Calculated properties

LAK on r2SCAN geometries predicts that an O atom (bonded to 2 In and 1 Ga; 1.57 Å from the defect) at interstitial H (charge -1; as a hydroxyl; nearest metals Ga at 2.3 Å, In at 2.4 Å, Ga at 2.4 Å, Ga at 2.6 Å and In at 3.0 Å) in a-InGaZnO4 (remark: such values missed their lab check; a learned potential made the glass; metals trap two of the electrons, and in HSE06 such forms are almost never as stable as charge +1; includes a lasting rearrangement of the glass) has a quadrupole coupling C_Q of ¹⁷O of 4.28 MHz.